Computed values

Within r²SCAN+rVV10, RbLiPuS3 (Cmcm) is found to have a hole effective mass along the a axis of 0.78 mₑ, a hole mass parallel to the c-axis of 1.6 mₑ and a b-axis hole effective mass of 20 mₑ.

Within DFT (r2SCAN), BeCdSe₂ (I4̄2d) is found to have an effective mass of electrons of 0.20 mₑ.

Mn₂Y₂B₂C (C2/m) was studied in DFT (r2SCAN), where its absorptive part of the interband relative permittivity at 3 eV equals 13 and its absorptive part of the interband relative permittivity at 5 eV equals 7.5.

BaMgZn2 (Pnma) was studied in DFT (r2SCAN), where its magnitude of C_Q(Mg) equals 5.92 MHz, its highest Mg NQR frequency equals 1.70 MHz, its main component V_zz of the EFG tensor at Zn equals -2.69 ×10²¹ V/m², its asymmetry parameter of the electric field gradient at Zn equals 0.23, its magnitude of C_Q(Zn) equals 7.93 MHz and its highest Zn NQR frequency equals 2.36 MHz.